{"formula": "grain-boundary Fe in fcc Cu, S11 (113)[1-10] symmetric tilt boundary", "case": "substituting for Cu 2.2 Å from the boundary plane, one solute atom per 0.85 nm²", "xc": "r²SCAN", "remark": "this method missed its lab check", "segregation energy from a substitutional site in bulk Cu (negative if bound) [eV]": -0.03}